Experimentally, AlPO4 (phase not stated) has a static permittivity of 3 (microwave dielectric ceramic). AlPO$_{4}$ (aluminum phosphate) (I$\bar{4}$) was studied in r2SCAN meta-GGA, where its static dielectric constant κ equals 3.7.
As measured, CaF2 (fluorite, Fm-3m) has a static permittivity of 6.79 (at radio frequencies). CaF$_{2}$ (calcium fluoride) (P4$_{2}$/mnm) was studied in PBE+U, where its static dielectric constant κ equals 6.6.